formula	case	method	remark	⁷¹Ga quadrupolar coupling constant C_Q [MHz]	ηQ
a-InGaZnO4 (cooling rate 270 K/ps)	Ga atom (bonded to 4 O; 3.47 Å from the defect) at an O vacancy holding one H (charge +1; as H on metal; the missing O was bonded to 1 In, 1 Ga and 2 Zn; nearest metals Ga at 1.9 Å, Zn at 2.0 Å, In at 2.1 Å, Zn at 2.6 Å and Ga at 3.5 Å)	r²SCAN	such values missed their lab check; a learned potential made the glass	19.1	0.41